Calculated properties

* TiVC2 (#123), neutral C vacancy defect (next to 4 Ti and 2 V), supercell of 32 atoms: DFT (PBEsol) average outward displacement of the defect's nearest neighbors 0.086 Å, maximum host-atom displacement 0.146 Å
* ordered In0.25Al0.75P (#121), neutral Al vacancy defect (site 2 of 2), supercell of 32 atoms: DFT (PBEsol) average outward displacement of the defect's nearest neighbors -0.192 Å, maximum host-atom displacement 0.194 Å
* Mg2CdZnO4 (#123), neutral Cd antisite on the Mg site, supercell of 32 atoms: DFT (PBEsol) average outward displacement of the defect's nearest neighbors 0.120 Å, maximum host-atom displacement 0.128 Å
* TiTaNbO6 (#12), neutral Nb antisite on the Ta site (site 1 of 2), supercell of 36 atoms: DFT (PBEsol) average outward displacement of the defect's nearest neighbors 0.009 Å, maximum host-atom displacement 0.070 Å
* TaTiC2 (#123), neutral C vacancy defect (next to 4 Ta and 2 Ti), supercell of 32 atoms: DFT (PBE) average outward displacement of the defect's nearest neighbors 0.092 Å, maximum host-atom displacement 0.094 Å
* ordered GaSe0.5S0.5 (#156), neutral Ga antisite on the Se site (site 2 of 2), supercell of 32 atoms: PBE+D3(BJ) average outward displacement of the defect's nearest neighbors 0.100 Å, maximum host-atom displacement 0.139 Å
* CsAlO2 (Fd-3m), neutral Cs vacancy, 32-atom cell: DFT-LDA average outward displacement of the defect's nearest neighbors -0.079 Å, maximum host-atom displacement 0.447 Å
* PbSb2O6 (P-31m), neutral Sb vacancy, 27-atom cell: DFT (r2SCAN) average outward displacement of the defect's nearest neighbors 0.238 Å, maximum host-atom displacement 0.307 Å